Simulation summary

crystal, space group, case, method, remark, result
tetragonal Ru2CoAl4, No. 123, -, HSE06, -, energy of formation -0.6 eV per atom
hexagonal ScAuNiGa, No. 186, -, LDA, -, density of states within about 0.2 eV of the Fermi level 0.508 states/eV per atom
trigonal BaOsSbO6, No. 149, -, HSE06+BSE, -, binding energy of the lowest direct exciton 0.940 eV
InCrO2, C2/m, -, PBEsol, -, volume 12 Å³ per atom
rhombohedral ZnHfO3, No. 161, -, PBEsol, -, static permittivity 28
hexagonal Nb5Al3C, No. 193, -, r2SCAN, -, density of states within about 0.4 eV of the Fermi level 0.491 states/eV per atom
CNAS (Ca3Al3Si2NbO14), -, -, LDA, doubtful: it includes the strain energy of another functional's geometry, energy of formation -3.3 eV per atom
orthorhombic C4H12Si, No. 62, at a pressure of 8 GPa, rVV10, -, mean electron mass 0.61 electron masses
UCu2P2, P-3m1, +2.25% biaxial strain in the (10-10) plane, PBEsol, -, volume 17 Å³ per atom
ScIrPdB2, I-4m2, -, RPA@r2SCAN, -, energy of formation -0.6 eV per atom
Ga4S2Se3Te, Pm, -, LDA, -, density of states within about 0.2 eV of the Fermi level 0.127 states/eV per atom
Sr2CdH6, I4/mmm, -, WC, -, energy of formation -0.5 eV per atom